Calculated properties

compound; symmetry; functional; V/N [Å³/atom]
PbTiO2Te; Pmm2; rev-vdW-DF2; 20.7